Simulation summary

We ran hybrid DFT (HSE06) on a neutral Sn-on-Ge antisite (site 3 of 12) in SnGe12Si3 in P3m1 (64-atom cell) and found that its calculated electronic gap between occupied and empty levels is 0.126 eV.
We ran hybrid DFT (HSE06) on neutral V(P) (site 2 of 4) in CdAl₄P₄Se in R3m, rhombohedral (40-atom supercell) and found that its calculated electronic gap between occupied and empty levels is 0.000 eV.
We ran TPSS on neutral V(Ge) (site 12 of 14) in Ge₇Si in Pm, monoclinic (64-atom supercell) and found that its calculated electronic gap between occupied and empty levels is 0.000 eV.
We ran HSE06+D3(BJ) on P(Se) (site 3 of 4) in Sn₅S₆Se₄ in Cm, monoclinic (1 of 8 replaced) and found that its calculated electronic gap between occupied and empty levels is 0.000 eV.
When neutral V(Al) (next to 4 P) in Al₅NP₄ in I4̄, tetragonal (30-atom supercell) is calculated with DFT (PBEsol), the calculated electronic gap between occupied and empty levels is 0.071 eV.
We ran SOGGA on Se(Sb) (site 4 of 5) in Ga₆PSb₅ in P3m1, trigonal (1 of 15 replaced) and found that its calculated electronic gap between occupied and empty levels is 0.000 eV.
When Hg₃ZnSe₂Te₂ in Pm, monoclinic is calculated with hybrid DFT (HSE06), the calculated electronic gap between occupied and empty levels is 0.015 eV.
When C(O) (5-fold site) in Cd₂SnO₄ (cadmium orthostannate) in Pbam, orthorhombic (1 of 16 replaced) is calculated with DFT (PBEsol), the calculated electronic gap between occupied and empty levels is 0.079 eV.
When neutral Oᵢ in In₅As₂Sb₃ in Cm, monoclinic (30-atom supercell) is calculated with DFT (PBEsol), the calculated electronic gap between occupied and empty levels is 0.000 eV.
When Ta(Sn) in stannite Cu₂HgSnSe₄ in I4̄2m, tetragonal (1 of 4 replaced) is calculated with DFT (LDA), the calculated electronic gap between occupied and empty levels is 0.000 eV.
We ran hybrid DFT (HSE06) on C(N) (site 2 of 4) in TaNb₄V₂N₇ in P6̄m2, hexagonal (dopant: C, 14.3%) and found that its calculated electronic gap between occupied and empty levels is 0.000 eV.
We ran LC-ωPBE on Ag(Cu) (site 2 of 2) in CuTa₂O₆ (copper(II) tantalate) in Immm, orthorhombic (1 of 4 replaced) and found that its calculated electronic gap between occupied and empty levels is 7.157 eV, its net μ_spin per cell is 2 μ_B and its maximum local spin moment is 0.755 μ_B.
We ran hybrid DFT (HSE06) on Sb(Se) (site 2 of 2) in Zn₈S₃Se₂Te₃ in Pm, monoclinic (1 of 4 replaced) and found that its calculated electronic gap between occupied and empty levels is 0.000 eV.
We ran DFT (LDA) on neutral Snᵢ in ZrSn₃SSe₇ in P1, triclinic (24-atom supercell) and found that its calculated electronic gap between occupied and empty levels is 0.000 eV.
When Bi(Sb) (site 2 of 3) in SbS in P3̄m1, trigonal (1 of 18 replaced) is calculated with r2SCAN+D3(BJ), the calculated electronic gap between occupied and empty levels is 0.000 eV.
We ran hybrid DFT (HSE06) on Si(Al) (site 6 of 6) in GaAl₆P₂As₅ in R3m, rhombohedral (1 of 18 replaced) and found that its calculated electronic gap between occupied and empty levels is 0.000 eV.
We ran DFT (r2SCAN) on In₇GaAs₈ in P2, monoclinic and found that its calculated electronic gap between occupied and empty levels is 0.149 eV.
When H(O) (3-fold site) in Mg₃V₂O₈ (magnesium orthovanadate) in R3̄m, rhombohedral (1 of 32 replaced) is calculated with DFT (PBEsol), the calculated electronic gap between occupied and empty levels is 0.338 eV.
When C(Sn) (next to 1 Ge and 3 Si) in Si₈Ge₃Sn₅ in P1, triclinic (1 of 10 replaced) is calculated with DFT (r2SCAN), the calculated electronic gap between occupied and empty levels is 0.035 eV.
We ran hybrid DFT (HSE06) on Cl(Se) (site 2 of 3) in Cd₈SSe₃Te₄ in P3m1, trigonal (1 of 9 replaced) and found that its calculated electronic gap between occupied and empty levels is 0.000 eV.
When neutral V(Ge) (next to 2 Ge and 2 Si) in Si₃Ge₂Sn in P1, triclinic (48-atom supercell) is calculated with hybrid DFT (HSE06), the calculated electronic gap between occupied and empty levels is 0.000 eV.
We ran hybrid DFT (HSE06) on H substituting for O (1-fold site) in α-V2O5 in Pmmn (5% H) and found that its calculated electronic gap between occupied and empty levels is 2.021 eV, its net μ_spin per cell is 1 μ_B and its maximum local spin moment is 0.985 μ_B.
We ran vdW-DF3-opt2 on In2AlPSb2 in Cm and found that its calculated electronic gap between occupied and empty levels is 0.024 eV.
When As(Te) (site 2 of 2) in Ag₂ZnSnSTe₃ in Cm, monoclinic (1 of 12 replaced) is calculated with hybrid DFT (HSE06), the calculated electronic gap between occupied and empty levels is 0.000 eV.